Simulation summary

Q: What does r2SCAN+rVV10 give for Ba3BiO (Pm-3m)?
A: The magnetic moment per atom is 0.00 μB per atom.

Task: estimate the r²SCAN result for Zr6CoIn2 (P-62m).
Answer: density ρ 7.15 g/cm³, signed distance to the hull of all other phases (positive above) 23 meV per atom, cohesive energy per atom 5.15 eV atom⁻¹ and electronic density of states at the Fermi level N(EF) 0.84 per eV per atom

Q: What does r2SCAN+rVV10 give for Na2Sn(OH)6 (P-3)?
A: The density ρ is 3.23 g/cm³, the signed distance to the hull of all other phases (positive above) is -28 meV per atom and the cohesive energy per atom is 3.92 eV atom⁻¹.
As measured, Na2Sn(OH)6 (R-3) has a density of 3.03 g/cm³ (given as specific gravity).

Task: estimate the r²SCAN result for the (110) surface plane of Ga4Mn (Im-3m).
Answer: H2O adsorption energy ΔE_ads in the molecular state from r2SCAN -0.35 eV